Formula & Symmetry & Method & Result \\
\hline
Na6CdF12 & R-3 & r²SCAN & principal EFG component V_zz at the Na site 1.08 ×10²¹ V/m²; η of the EFG at Na 0.17; Na quadrupolar coupling magnitude 2.70 MHz; position of the highest-frequency peak in the sodium NQR spectrum 1.36 MHz; principal EFG component V_zz at the Cd site 6.82 ×10²¹ V/m²; η of the EFG at Cd 0.00 \\
SrInSn & P-6m2 & r²SCAN & principal EFG component V_zz at the Sr site 1.69 ×10²¹ V/m²; η of the EFG at Sr 0.00; Sr quadrupolar coupling magnitude 12.5 MHz; position of the highest-frequency peak in the strontium NQR spectrum 2.08 MHz; principal EFG component V_zz at the In site -1.37 ×10²¹ V/m²; η of the EFG at In 0.00 \\
ordered SrSe0.75S0.25 & R-3m & r2SCAN+rVV10 & principal EFG component V_zz at the S site -0.77 ×10²¹ V/m²; η of the EFG at S 0.00; S quadrupolar coupling magnitude 1.29 MHz; position of the highest-frequency peak in the sulfur NQR spectrum 0.644 MHz \\
Sr4Bi4Mn2Nb4O23 & C2/m & r2SCAN+U & principal EFG component V_zz at the Nb site -2.73 ×10²¹ V/m²; η of the EFG at Nb 0.92; Nb quadrupolar coupling magnitude 21.2 MHz; position of the highest-frequency peak in the niobium NQR spectrum 3.27 MHz \\
Ho2Si4CN6 & P2_1/c & r²SCAN & principal EFG component V_zz at the C site 0.28 ×10²¹ V/m²; η of the EFG at C 0.57 \\
C2H2O4·2H2O & P2_1/c & r2SCAN+rVV10 & principal EFG component V_zz at the C site 3.64 ×10²¹ V/m²; η of the EFG at C 0.56 \\
Sr3Se2S & Immm & r2SCAN+rVV10 & principal EFG component V_zz at the Se site 0.57 ×10²¹ V/m²; η of the EFG at Se 0.12; principal EFG component V_zz at the S site -0.52 ×10²¹ V/m²; η of the EFG at S 0.58; S quadrupolar coupling magnitude 0.867 MHz; position of the highest-frequency peak in the sulfur NQR spectrum 0.458 MHz \\
Ba3NbO6 & P1 & r²SCAN & principal EFG component V_zz at the Nb site 5.12 ×10²¹ V/m²; η of the EFG at Nb 0.90; Nb quadrupolar coupling magnitude 39.6 MHz; position of the highest-frequency peak in the niobium NQR spectrum 6.14 MHz \\
C11H20AuClN4O & P-1 & r2SCAN+rVV10 & principal EFG component V_zz at the O site 16.0 ×10²¹ V/m²; η of the EFG at O 0.98; O quadrupolar coupling magnitude 9.91 MHz; position of the highest-frequency peak in the oxygen NQR spectrum 2.63 MHz; principal EFG component V_zz at the Cl site 2.26 ×10²¹ V/m²; η of the EFG at Cl 0.12 \\
LaRuSbO & P4/nmm & r²SCAN & principal EFG component V_zz at the O site 0.07 ×10²¹ V/m²; η of the EFG at O 0.00; O quadrupolar coupling magnitude 0.042 MHz; position of the highest-frequency peak in the oxygen NQR spectrum 0.012 MHz \\
KCu2Cl4 & Fddd & r2SCAN+U+rVV10 & principal EFG component V_zz at the K site -1.99 ×10²¹ V/m²; η of the EFG at K 0.59; K quadrupolar coupling magnitude 2.91 MHz; position of the highest-frequency peak in the potassium NQR spectrum 1.54 MHz; principal EFG component V_zz at the Cu site -0.47 ×10²¹ V/m²; η of the EFG at Cu 0.46 \\
LiGe2N3 & Cmc21 & r²SCAN & principal EFG component V_zz at the Li site -0.131 ×10²¹ V/m²; η of the EFG at Li 0.88; Li quadrupolar coupling magnitude 0.127 MHz; position of the highest-frequency peak in the lithium NQR spectrum 0.071 MHz; principal EFG component V_zz at the Ge site -8.24 ×10²¹ V/m²; η of the EFG at Ge 0.10 \\
YClF2 & Cmcm & r²SCAN & principal EFG component V_zz at the F site -4.07 ×10²¹ V/m²; η of the EFG at F 0.26 \\
La2Mg3Cu2 & C2/m & r²SCAN & principal EFG component V_zz at the La site 6.90 ×10²¹ V/m²; η of the EFG at La 0.97; La quadrupolar coupling magnitude 34.4 MHz; position of the highest-frequency peak in the lanthanum NQR spectrum 6.62 MHz; principal EFG component V_zz at the Cu site 5.89 ×10²¹ V/m²; η of the EFG at Cu 0.41 \\
LiLaSbH & P4/nmm & r²SCAN & principal EFG component V_zz at the H site -0.148 ×10²¹ V/m²; η of the EFG at H 0.00; H quadrupolar coupling magnitude 0.010 MHz; position of the highest-frequency peak in the hydrogen NQR spectrum 0.008 MHz \\
LuSb2O4I & P4/mmm & r²SCAN & principal EFG component V_zz at the I site 20.8 ×10²¹ V/m²; η of the EFG at I 0.00; I quadrupolar coupling magnitude 345 MHz; position of the highest-frequency peak in the iodine NQR spectrum 104 MHz \\
C12H10CoN4O6V2 & P-1 & r2SCAN+rVV10 & principal EFG component V_zz at the Co site -13.3 ×10²¹ V/m²; η of the EFG at Co 0.79; Co quadrupolar coupling magnitude 135 MHz; position of the highest-frequency peak in the cobalt NQR spectrum 26.9 MHz \\
C10H5ClO3 & P-1 & r2SCAN+rVV10 & principal EFG component V_zz at the Cl site 36.4 ×10²¹ V/m²; η of the EFG at Cl 0.14; Cl quadrupolar coupling magnitude 71.9 MHz; position of the highest-frequency peak in the chlorine NQR spectrum 36.1 MHz \\
K2TlCd2F7 & I4/mmm & r²SCAN & principal EFG component V_zz at the K site -2.08 ×10²¹ V/m²; η of the EFG at K 0.00; K quadrupolar coupling magnitude 3.04 MHz; position of the highest-frequency peak in the potassium NQR spectrum 1.52 MHz; principal EFG component V_zz at the Tl site 0.92 ×10²¹ V/m²; η of the EFG at Tl 0.00 \\
ZrBe13 & Fm-3c & r²SCAN & principal EFG component V_zz at the Zr site 0.00 ×10²¹ V/m² \\
ZrFe2Si2 & I4/mmm & r²SCAN & principal EFG component V_zz at the Si site 0.74 ×10²¹ V/m²; η of the EFG at Si 0.00 \\
Ru2VIn & P4/mmm & r²SCAN & principal EFG component V_zz at the Ru site -0.51 ×10²¹ V/m²; η of the EFG at Ru 0.00; Ru quadrupolar coupling magnitude 5.67 MHz; position of the highest-frequency peak in the ruthenium NQR spectrum 1.70 MHz; principal EFG component V_zz at the V site 1.31 ×10²¹ V/m²; η of the EFG at V 0.00 \\
NaCeSeS & R3m & r2SCAN+rVV10 & principal EFG component V_zz at the S site -0.21 ×10²¹ V/m²; η of the EFG at S 0.00; S quadrupolar coupling magnitude 0.351 MHz; position of the highest-frequency peak in the sulfur NQR spectrum 0.175 MHz \\
Sr2MgAu2 & C2/m & r²SCAN & principal EFG component V_zz at the Mg site 0.33 ×10²¹ V/m²; η of the EFG at Mg 0.29; Mg quadrupolar coupling magnitude 1.61 MHz; position of the highest-frequency peak in the magnesium NQR spectrum 0.476 MHz \\
CuAlOTe & P4/nmm & r²SCAN & principal EFG component V_zz at the Te site 9.09 ×10²¹ V/m²; η of the EFG at Te 0.00 \\
La6In2Sb & P-62m & r²SCAN & principal EFG component V_zz at the In site 8.66 ×10²¹ V/m²; η of the EFG at In 0.00; In quadrupolar coupling magnitude 162 MHz; position of the highest-frequency peak in the indium NQR spectrum 26.9 MHz; principal EFG component V_zz at the Sb site -4.79 ×10²¹ V/m²; η of the EFG at Sb 0.00 \\
MnNiRuZn & P4mm & r²SCAN & principal EFG component V_zz at the Mn site 0.94 ×10²¹ V/m²; η of the EFG at Mn 0.00; Mn quadrupolar coupling magnitude 7.53 MHz; position of the highest-frequency peak in the manganese NQR spectrum 2.26 MHz; principal EFG component V_zz at the Ni site -4.09 ×10²¹ V/m²; η of the EFG at Ni 0.00 \\
MgWF6 & R-3 & r2SCAN+U & principal EFG component V_zz at the Mg site -0.183 ×10²¹ V/m²; η of the EFG at Mg 0.00; Mg quadrupolar coupling magnitude 0.881 MHz; position of the highest-frequency peak in the magnesium NQR spectrum 0.264 MHz; principal EFG component V_zz at the W site 33.0 ×10²¹ V/m²; η of the EFG at W 0.00 \\
orthorhombic holmium manganite & - & r2SCAN+U & principal EFG component V_zz at the Mn site -1.02 ×10²¹ V/m²; η of the EFG at Mn 0.48; Mn quadrupolar coupling magnitude 8.14 MHz; position of the highest-frequency peak in the manganese NQR spectrum 2.34 MHz \\
KEuVO4 & Cmcm & r²SCAN & principal EFG component V_zz at the K site 2.08 ×10²¹ V/m²; η of the EFG at K 0.89; K quadrupolar coupling magnitude 3.03 MHz; position of the highest-frequency peak in the potassium NQR spectrum 1.71 MHz; principal EFG component V_zz at the Eu site 15.2 ×10²¹ V/m²; η of the EFG at Eu 0.18 \\
Ba2PdPtCu6 & R-3m & r²SCAN & principal EFG component V_zz at the Ba site -8.27 ×10²¹ V/m²; η of the EFG at Ba 0.00; Ba quadrupolar coupling magnitude 47.2 MHz; position of the highest-frequency peak in the barium NQR spectrum 23.6 MHz; principal EFG component V_zz at the Cu site -7.34 ×10²¹ V/m²; η of the EFG at Cu 0.72 \\
Sr2InGeSe5 & Cmc2_1 & r2SCAN+rVV10 & principal EFG component V_zz at the In site -5.34 ×10²¹ V/m²; η of the EFG at In 0.94; In quadrupolar coupling magnitude 99.7 MHz; position of the highest-frequency peak in the indium NQR spectrum 15.4 MHz; principal EFG component V_zz at the Ge site -6.12 ×10²¹ V/m²; η of the EFG at Ge 0.49 \\